Calculated properties

Calculations on wurtzite-type ZnO with sodium substituted on 4.17% and aluminum on 4.17% of the cation sites (stress-free, one quasi-random Zn44Na2Al2O48 cell) with r2SCAN+rVV10 yield an effective coordination number of O of 3.9 and a mean bond length of O of 1.957 Å.
With r2SCAN, we obtain for Ru diffusing interstitially in α-Al2O3 (path: the lowest for long-range travel along one line, charge +2) (remark: not checked against measurements) a migration barrier of 4.32 eV, a migration volume (positive if pressure raises the barrier) of 6.1 Å³, a slope of the migration barrier with tensile biaxial strain in the (001) plane of -122 meV/%, a slope of the migration barrier with tensile strain under uniaxial stress along [100] (minimum over orientations) of -117 meV/% and a slope of the migration barrier with tensile strain under uniaxial stress along [100] (maximum over orientations) of -3 meV/%.
With r2SCAN+rVV10, we obtain for wurtzite-type AlN with zinc substituted on 16.7% and hafnium on 16.7% of the cation sites ((0001) film at -2% biaxial strain, one quasi-random Al32Zn8Hf8N48 cell) (remark: not checked against measurements) a static permittivity perpendicular to c (at fixed strain) of 9.29 and a static permittivity along c (at fixed strain) of 11.97.
Calculations on the reaction SiSiSi* → Si2* + Si* on Rh(211) with rev-vdW-DF2 (remark: not checked against measurements; an adsorbate's atoms are at most weakly bonded to each other) yield a reaction energy (each species adsorbed separately) of -0.26 eV.
Calculations on the reaction O-H* + Ru(EtCp)2 → O-Ru(EtCp)* + EtCpH (Ru(EtCp)2 = bis(ethylcyclopentadienyl)ruthenium) at a full inhibitor layer of acetylacetone (enol) (bound by Hacac + OH* → C5H7O2* + H2O; 2.8 per nm²) on wurtzite CoO(0001) with 5.7 bridging OH per nm² (a model of cobalt's native oxide) (1.40 nm² cell, gas at 10 Pa) with transition-state theory on rev-vdW-DF2//r2SCAN+rVV10 (remark: not checked against measurements; a higher saddle may lie on the way; an unconfirmed saddle; other bonds change too; this method nearly closes the oxide's gap; with estimated vibrations) yield a log10 of the rate constant of the reaction from the adsorbed state in s⁻¹ (250 °C) of -23.5.
With ωB97X-D3(BJ), we obtain for gaseous GeH3(vinyl)⁺ (doublet, cation of: vinylgermane) a zero-point energy of 1.720 eV.
With rev-vdW-DF2, we obtain for substrate-free 1L 2H-MoSe2 containing an intralayer Ti interstitial a most stable charge with Fermi level in mid gap of 0.00 e.
With HSE06, we obtain for the O_{i}–C_{Si} complex in β-Si3N4 (charge -1, spin 1/2, about C1 symmetry, nucleus: Si with 4 N at 1.71 to 1.74 Å, 1.71 Å from the atom with the most spin) (remark: this charge is never the stable one) a net spin on the atom (in its Voronoi cell) of 0.013 electrons, a net s spin on the atom (in its PAW sphere) of -0.004 electrons, a net p spin on the atom (in its PAW sphere) of -0.005 electrons and a net d spin on the atom (in its PAW sphere) of 0.011 electrons.